Simulation summary

HSE06 hybrid DFT predicts that Na2CdSTe in P3m1 (+3.38% shear strain between [1-100] and [0001]) has a lowest optical-branch frequency at the BZ center (negative for an imaginary mode) of 70.92 cm⁻¹.

PET-MAD-S 1.6+D3(BJ) (machine-learned potential) predicts that B1 In1 N2 in I$\bar{4}$2d has a lowest optical-branch frequency at the BZ center (negative for an imaginary mode) of 175.0 cm⁻¹.

MACE-MPA-0 (machine-learned potential) predicts that Br1 Cl1 Ge1 H2 O2 Sr1 in Cm has a lowest optical-branch frequency at the BZ center (negative for an imaginary mode) of -164.0 cm⁻¹.

DFT (PBEsol) gives the lanthanum lutetium scandium oxide La$_{6}$LuScO$_{2}$ in Fm$\bar{3}$m (+0.5% (001) biaxial strain) a lowest optical-branch frequency at the BZ center (negative for an imaginary mode) of 48.44 cm⁻¹.

PET-MAD-S 1.6 (machine-learned potential) gives Hf2Ge in I4/mcm a lowest optical-branch frequency at the BZ center (negative for an imaginary mode) of 82.41 cm⁻¹.

MACE-MPA-0 (machine-learned potential) gives As1 Au1 C2 Ti4 in P$\bar{6}$m2 a lowest optical-branch frequency at the BZ center (negative for an imaginary mode) of 63.55 cm⁻¹.

DFT (PBEsol) predicts that AuInTe4 in C2/m has a lowest optical-branch frequency at the BZ center (negative for an imaginary mode) of -41.21 cm⁻¹.

PET-OMat-S (machine-learned potential) gives NbFe$_{2}$ intermetallic in I4/mmm a lowest optical-branch frequency at the BZ center (negative for an imaginary mode) of 179.8 cm⁻¹.

PET-OMat-S (machine-learned potential) gives Ir$_{2}$CdAl intermetallic in P4/mmm a lowest optical-branch frequency at the BZ center (negative for an imaginary mode) of 94.68 cm⁻¹.

GAM predicts that ScRuNiAl intermetallic in F$\bar{4}$3m has a lowest optical-branch frequency at the BZ center (negative for an imaginary mode) of 200.4 cm⁻¹.

PET-OMat-S (machine-learned potential) predicts that Al1 As2 Ga2 P1 in P3m1 has a lowest optical-branch frequency at the BZ center (negative for an imaginary mode) of 53.85 cm⁻¹, a Tr(κ$_{L}$)/3 at room temperature of 28.76 W/mK, a phonon thermal conductivity perpendicular to the c-axis at room temperature of 31.64 W/mK, a c-axis κ$_{lat}$ at room temperature of 23.01 W/mK and a κ$_{l}$,avg (300 K, no isotope scattering) of 29.20 W/mK.

HSE06 hybrid DFT gives the cadmium zinc sulfide CdZn$_{3}$S$_{4}$ in P$\bar{4}$m2 (lattice fixed to that of CdZn$_{3}$Se$_{4}$) a lowest optical-branch frequency at the BZ center (negative for an imaginary mode) of 59.37 cm⁻¹.